Calculated properties

trigonal Ba2SrHfTi2O9 in P3m1 by SevenNet-l3i5 (machine-learned potential) → heat of formation -3.19 eV per atom